Computed values

compound, system, functional, mean Bader charge per atom for 2 Ga atoms lying 3.3 Å from the defect center [e], Bader charge of one O atom 3.4 Å from the defect center [e], Bader charge of one Ga atom 3.4 Å from the defect center [e]
monoclinic Ga2O3, "substitutional Na impurity at the Ga site (Na_Ga), -2 charge state, on the gallium site with 6 oxygen neighbors between 1.94 and 2.07 Å", r2SCAN, 1.89, -1.30, 1.90